Calculated properties

crystal; symmetry; system; theory; remark; result
orthorhombic AgAl2Cu; Pmm2; +3% [001] uniaxial strain; PBE+D4; -; average volume per atom 14.9 A^3/atom
Ta3SnS6; P63/mcm; +1% biaxial strain in the (11-20) plane; SevenNet-0 (machine-learned potential); -; "strain energy 1.548 meV/atom; average of the two in-plane principal stresses (tension taken as positive) 1.141 GPa"
orthorhombic CSn7; Amm2; -; PBEsol; -; formation enthalpy 0.43 eV per atom
rhombohedral AgGa2; R-3m; -; PBE; -; "ρ_0λ within the basal plane 7.789 10⁻¹⁶ Ω m²; c-axis resistivity–mean free path product 9.826 10⁻¹⁶ Ω m²"
tetragonal CoNi3Pt2Si6; P4mm; -1% isotropic strain within the (001) plane; PW91; -; density of electronic states g(E) within roughly 0.4 eV on either side of the Fermi level 0.272 states/eV per atom
hexagonal Ge2Pt6Si; P-6; -2.4% isotropic strain within the (11-20) plane; LDA; -; density of electronic states g(E) within roughly 0.2 eV on either side of the Fermi level 0.196 states/eV per atom
monoclinic Al3GaIn2N6; Cm; +2.4% [100] uniaxial strain; PBEsol; -; average volume per atom 12.3 A^3/atom
Ti5Mo2C3N4; Imm2; -1.5% biaxial strain in the (100) plane; PET-OMAD-S (machine-learned potential); -; "strain energy 7.714 meV/atom; average of the two in-plane principal stresses (tension taken as positive) -8.706 GPa"
cubic B12GdLa; Fm-3m; +2% [110] uniaxial strain; MACE-MPA-0 (machine-learned potential); -; "strain energy 2.413 meV/atom; uniaxial tensile stress (negative in compression) 3.874 GPa"
tetragonal S5TaV; I4mm; under 1 GPa; PBEsol; -; volume change -1.790 %
WTe2 (tungsten(IV) telluride); -; ultrathin sheet; PET-MAD-S 1.6+D3(BJ) (machine-learned potential); -; mean in-plane stiffness (2D Young's modulus) 64.37 N/m
BiMn2SbO6; R3; +2.25% biaxial strain in the (0001) plane; PBE+U; -; largest atomic spin magnetic moment 4.029 Bohr magnetons
ScLuIn2O6; I-42m; -; r2SCAN; -; calculated band gap E_g 2.26 eV
trigonal AlBiGaSb; P3m1; -; HSE06; -; calculated band gap E_g 0.00 eV
cubic KCdF3 (potassium cadmium trifluoride); Pm-3m; fixed KZnF3 cell; PBE; doubtful; hole effective mass (harmonic mean over directions) 0.863 mₑ
trigonal FeNi2O3; P-3m1; +0.8% isotropic strain within the (10-10) plane; SevenNet-l3i5 (machine-learned potential); not the ground state; "strain energy 1.163 meV/atom; average of the two in-plane principal stresses (tension taken as positive) 2.357 GPa"